With scalar-relativistic r2SCAN, we obtain for an isolated system of one neutral aluminum atom and one neutral gallium atom (lowest-lying electronic state obtained) an energy separation of the two lowest-lying electronic configurations found at an internuclear distance of 1.2 Å of 0.29 eV, an energy separation of the two lowest-lying electronic configurations found at an internuclear distance of 1.3 Å of 0.55 eV, an energy separation of the two lowest-lying electronic configurations found at an internuclear distance of 1.4 Å of 0.82 eV and an energy separation of the two lowest-lying electronic configurations found at an internuclear distance of 2.2 Å of 0.63 eV.

With scalar-relativistic r2SCAN, we obtain for an isolated system of one neutral yttrium atom and one neutral hafnium atom (lowest-lying electronic state obtained) an energy separation of the two lowest-lying electronic configurations found at an internuclear distance of 0.9 Å of 0.61 eV, an energy separation of the two lowest-lying electronic configurations found at an internuclear distance of 1 Å of 0.24 eV, an energy separation of the two lowest-lying electronic configurations found at an internuclear distance of 1.1 Å of 0.50 eV, an energy separation of the two lowest-lying electronic configurations found at an internuclear distance of 1.2 Å of 0.53 eV, an energy separation of the two lowest-lying electronic configurations found at an internuclear distance of 1.3 Å of 0.57 eV and an energy separation of the two lowest-lying electronic configurations found at an internuclear distance of 1.4 Å of 0.07 eV.

Calculations on an isolated system of one neutral bromine atom and one neutral zirconium atom (lowest-lying electronic state obtained) with scalar-relativistic r2SCAN yield an energy separation of the two lowest-lying electronic configurations found at an internuclear distance of 1.3 Å of 0.58 eV, an energy separation of the two lowest-lying electronic configurations found at an internuclear distance of 1.4 Å of 0.02 eV, an energy separation of the two lowest-lying electronic configurations found at an internuclear distance of 1.5 Å of 0.14 eV, an energy separation of the two lowest-lying electronic configurations found at an internuclear distance of 1.6 Å of 0.11 eV, an energy separation of the two lowest-lying electronic configurations found at an internuclear distance of 1.8 Å of 0.12 eV and an energy separation of the two lowest-lying electronic configurations found at an internuclear distance of 2 Å of 0.12 eV.

With scalar-relativistic r2SCAN, we obtain for an isolated system of one neutral magnesium atom and one neutral rubidium atom (lowest-lying electronic state obtained) an energy separation of the two lowest-lying electronic configurations found at an internuclear distance of 0.25 Å of 0.03 eV, an energy separation of the two lowest-lying electronic configurations found at an internuclear distance of 0.3 Å of 0.85 eV, an energy separation of the two lowest-lying electronic configurations found at an internuclear distance of 0.35 Å of 0.47 eV, an energy separation of the two lowest-lying electronic configurations found at an internuclear distance of 0.4 Å of 0.77 eV, an energy separation of the two lowest-lying electronic configurations found at an internuclear distance of 0.5 Å of 0.88 eV and an energy separation of the two lowest-lying electronic configurations found at an internuclear distance of 0.6 Å of 0.24 eV.

Calculations on an isolated system of one neutral vanadium atom and one neutral iodine atom (lowest-lying electronic state obtained) with scalar-relativistic r2SCAN yield an energy separation of the two lowest-lying electronic configurations found at an internuclear distance of 1.3 Å of 0.30 eV, an energy separation of the two lowest-lying electronic configurations found at an internuclear distance of 1.4 Å of 0.22 eV, an energy separation of the two lowest-lying electronic configurations found at an internuclear distance of 1.5 Å of 0.35 eV, an energy separation of the two lowest-lying electronic configurations found at an internuclear distance of 1.6 Å of 0.35 eV, an energy separation of the two lowest-lying electronic configurations found at an internuclear distance of 1.8 Å of 0.22 eV and an energy separation of the two lowest-lying electronic configurations found at an internuclear distance of 2 Å of 0.09 eV.

With scalar-relativistic r2SCAN, we obtain for an isolated pair of neutral B and Mg atoms (lowest electronic state found) an energy separation of the two lowest-lying electronic configurations found at an internuclear distance of 0.25 Å of 0.19 eV, an energy separation of the two lowest-lying electronic configurations found at an internuclear distance of 0.7 Å of 0.90 eV, an energy separation of the two lowest-lying electronic configurations found at an internuclear distance of 0.8 Å of 0.54 eV, an energy separation of the two lowest-lying electronic configurations found at an internuclear distance of 0.9 Å of 0.40 eV, an energy separation of the two lowest-lying electronic configurations found at an internuclear distance of 1 Å of 0.44 eV and an energy separation of the two lowest-lying electronic configurations found at an internuclear distance of 1.1 Å of 0.61 eV.

With scalar-relativistic r2SCAN, we obtain for an isolated system of one neutral silicon atom and one neutral cobalt atom (lowest-lying electronic state obtained) an energy separation of the two lowest-lying electronic configurations found at an internuclear distance of 0.45 Å of 0.15 eV, an energy separation of the two lowest-lying electronic configurations found at an internuclear distance of 0.6 Å of 0.19 eV, an energy separation of the two lowest-lying electronic configurations found at an internuclear distance of 0.9 Å of 0.33 eV, an energy separation of the two lowest-lying electronic configurations found at an internuclear distance of 1 Å of 0.36 eV, an energy separation of the two lowest-lying electronic configurations found at an internuclear distance of 1.1 Å of 0.14 eV and an energy separation of the two lowest-lying electronic configurations found at an internuclear distance of 1.2 Å of 0.64 eV.

With scalar-relativistic r2SCAN, we obtain for an isolated system of one neutral aluminum atom and one neutral xenon atom (lowest-lying electronic state obtained) an energy separation of the two lowest-lying electronic configurations found at an internuclear distance of 0.25 Å of 0.43 eV, an energy separation of the two lowest-lying electronic configurations found at an internuclear distance of 0.3 Å of 0.44 eV, an energy separation of the two lowest-lying electronic configurations found at an internuclear distance of 0.35 Å of 0.06 eV, an energy separation of the two lowest-lying electronic configurations found at an internuclear distance of 0.4 Å of 0.30 eV, an energy separation of the two lowest-lying electronic configurations found at an internuclear distance of 0.45 Å of 0.08 eV and an energy separation of the two lowest-lying electronic configurations found at an internuclear distance of 0.5 Å of 0.79 eV.

Calculations on an isolated pair of neutral Si and Nb atoms (lowest electronic state found) with scalar-relativistic r2SCAN yield an energy separation of the two lowest-lying electronic configurations found at an internuclear distance of 1.1 Å of 0.45 eV, an energy separation of the two lowest-lying electronic configurations found at an internuclear distance of 1.4 Å of 0.33 eV, an energy separation of the two lowest-lying electronic configurations found at an internuclear distance of 1.5 Å of 0.05 eV, an energy separation of the two lowest-lying electronic configurations found at an internuclear distance of 1.6 Å of 0.36 eV, an energy separation of the two lowest-lying electronic configurations found at an internuclear distance of 1.8 Å of 0.83 eV and an energy separation of the two lowest-lying electronic configurations found at an internuclear distance of 2 Å of 0.69 eV.

With scalar-relativistic r2SCAN, we obtain for an isolated pair of neutral Sc and Rb atoms (lowest electronic state found) an energy separation of the two lowest-lying electronic configurations found at an internuclear distance of 0.9 Å of 0.06 eV, an energy separation of the two lowest-lying electronic configurations found at an internuclear distance of 1 Å of 0.05 eV, an energy separation of the two lowest-lying electronic configurations found at an internuclear distance of 1.1 Å of 0.15 eV, an energy separation of the two lowest-lying electronic configurations found at an internuclear distance of 1.2 Å of 0.33 eV, an energy separation of the two lowest-lying electronic configurations found at an internuclear distance of 1.4 Å of 0.23 eV and an energy separation of the two lowest-lying electronic configurations found at an internuclear distance of 1.5 Å of 0.01 eV.

Calculations on an isolated system of one neutral germanium atom and one neutral thallium atom (lowest-lying electronic state obtained) with scalar-relativistic r2SCAN yield an energy separation of the two lowest-lying electronic configurations found at an internuclear distance of 0.35 Å of 0.61 eV, an energy separation of the two lowest-lying electronic configurations found at an internuclear distance of 0.45 Å of 0.25 eV, an energy separation of the two lowest-lying electronic configurations found at an internuclear distance of 0.5 Å of 0.55 eV, an energy separation of the two lowest-lying electronic configurations found at an internuclear distance of 1 Å of 0.17 eV, an energy separation of the two lowest-lying electronic configurations found at an internuclear distance of 1.8 Å of 0.66 eV and an energy separation of the two lowest-lying electronic configurations found at an internuclear distance of 2 Å of 0.02 eV.

With scalar-relativistic r2SCAN, we obtain for an isolated pair of neutral N and Al atoms (lowest electronic state found) an energy separation of the two lowest-lying electronic configurations found at an internuclear distance of 1.4 Å of 0.47 eV and an energy separation of the two lowest-lying electronic configurations found at an internuclear distance of 1.5 Å of 0.06 eV.